DFT results

Formula & Case & Functional & Remark & Energy change on going from the flat-lying to the heaped or upright form [eV] \\
\hline
Sn5/4H-SiC(0001):H (one H on each top-layer Si) & unreacted on the surface & rev-vdW-DF2 & the same calculation in r2SCAN+rVV10 missed its lab check; the flat form may be barely stable, or a saddle & -0.96 \\